Ti10Ga3As3 (titanium gallium arsenide) (No. 189), niobium incorporated on the titanium sublattice (next to 2 As, 3 Ga and 10 Ti), on 1 of 20 sublattice sites
functional: DFT-r2SCAN
lattice parameter along the a axis: 7.552 angstrom
lattice parameter c: 5.185 angstrom
mean dopant-site bond length (CN = 15): 3.036 angstrom
change in cell volume per atom: 0.126 %

Ga5NP3As (R3m)
functional: DFT-r2SCAN
lattice parameter along the a axis: 3.769 angstrom
lattice parameter c: 46.11 angstrom
D_calc: 4.658 g/cc
average nearest-neighbor distance: 2.246 angstrom
shortest interatomic distance d_min: 1.947 angstrom

Ag2SnSbTe4 (P2/m), Mn substituting for Sb, 1 in 4
functional: DFT-r2SCAN
lattice parameter along the a axis: 7.381 angstrom
b-axis length: 4.274 angstrom
lattice parameter c: 7.423 angstrom
mean dopant-site bond length (CN = 6): 2.952 angstrom
change in cell volume per atom: -1.638 %

rhombohedral BiFeO3 (No. 161), strontium incorporated on the bismuth sublattice, on 1 of 8 sublattice sites
functional: DFT-r2SCAN
lattice parameter along the a axis: 5.557 angstrom
lattice parameter c: 13.80 angstrom
mean dopant-site bond length (CN = 6): 2.577 angstrom
change in cell volume per atom: -1.188 %

Mg2ZnGa9 (P4/mmm), Al substituting for Ga (site 3 of 4), 1 in 18
functional: DFT-r2SCAN
lattice parameter along the a axis: 4.142 angstrom
lattice parameter c: 12.24 angstrom
mean dopant-site bond length (CN = 12): 2.911 angstrom
change in cell volume per atom: -0.072 %

MnB4 (manganese boride) (No. 58)
functional: DFT-r2SCAN
lattice parameter along the a axis: 4.595 angstrom
b-axis length: 5.333 angstrom
lattice parameter c: 2.937 angstrom
D_calc: 4.531 g/cc
average nearest-neighbor distance: 1.768 angstrom
mean Mn–neighbor distance (12 nearest neighbors): 2.146 angstrom
measured: MnB4 (monoclinic): density 4.45 g/cm³ (theoretical density from lattice)

CaPtAl2, (11-20) film, about 9 Å thick (on the ordered crystal's own axes)
functional: DFT-PBEsol
lattice parameter along the a axis: 5.766 angstrom
b-axis length: 7.477 angstrom
average nearest-neighbor distance: 2.592 angstrom
thickness excluding van der Waals radii: 6.907 angstrom

Ni7GaAs2 (I4/mmm), P substituting for As, 1 in 10
functional: DFT-r2SCAN
lattice parameter along the a axis: 3.636 angstrom
lattice parameter c: 18.49 angstrom
mean dopant-site bond length (CN = 8): 2.243 angstrom
change in cell volume per atom: -0.745 %

LiTbCu2P2 (C2/m), Mg substituting for Li, 1 in 4
functional: DFT-PBEsol
lattice parameter along the a axis: 6.825 angstrom
b-axis length: 3.941 angstrom
lattice parameter c: 6.633 angstrom
mean dopant-site bond length (CN = 12): 2.699 angstrom
change in cell volume per atom: 2.960 %

Ag2CdSiSe4 (No. 121), magnesium incorporated on the silver sublattice, on 1 of 8 sublattice sites
functional: DFT-r2SCAN
lattice parameter along the a axis: 5.925 angstrom
lattice parameter c: 11.82 angstrom
mean dopant-site bond length (CN = 4): 2.588 angstrom
change in cell volume per atom: 0.838 %

intermetallic Ba2Au5Ag5 (No. 47), calcium incorporated on the barium sublattice (next to 12 Ag and 6 Au), on 1 of 4 sublattice sites
functional: DFT-r2SCAN
lattice parameter along the a axis: 4.628 angstrom
b-axis length: 5.684 angstrom
lattice parameter c: 10.02 angstrom
mean dopant-site bond length (CN = 18): 3.504 angstrom
change in cell volume per atom: -2.138 %

intermetallic EuCa2Pb4 (No. 71)
functional: DFT-PBEsol
lattice parameter along the a axis: 4.514 angstrom
b-axis length: 4.677 angstrom
lattice parameter c: 21.33 angstrom
D_calc: 7.825 g/cc
average nearest-neighbor distance: 3.169 angstrom
mean Pb–neighbor distance (3 nearest neighbors): 3.067 angstrom

Ba5V5O14 (P-3m1), Ti substituting for V (site 2 of 3), 1 in 5
functional: DFT-r2SCAN
lattice parameter along the a axis: 5.773 angstrom
lattice parameter c: 12.09 angstrom
mean dopant-site bond length (CN = 6): 1.994 angstrom
change in cell volume per atom: 0.482 %

intermetallic Ba4PtAg2 (No. 2)
functional: DFT-r2SCAN
lattice parameter along the a axis: 4.789 angstrom
b-axis length: 7.052 angstrom
lattice parameter c: 8.815 angstrom

NbWMoS6 (P3m1), As substituting for S (site 1 of 6), 1 in 24
functional: r2SCAN+D3(BJ)
lattice parameter along the a axis: 3.222 angstrom
lattice parameter c: 18.29 angstrom
mean dopant-site bond length (CN = 3): 2.613 angstrom
change in cell volume per atom: 0.153 %

HgZnO2 (R-3m)
functional: DFT-HSE06
lattice parameter along the a axis: 3.240 angstrom
lattice parameter c: 18.04 angstrom
D_calc: 9.051 g/cc
average nearest-neighbor distance: 2.010 angstrom
mean Zn–neighbor distance (6 nearest neighbors): 2.140 angstrom